Calculated properties

Formula; Space group; Theory; Result
Hf₂CuGaGe₂; Immm, no. 71; r2SCAN; magnetic moment per atom 0.00 μ_B/atom
ordered Hf₀.₂₅Ti₀.₇₅O₂; P2₁, no. 4; r2SCAN; ΔE_f -3.41 eV atom⁻¹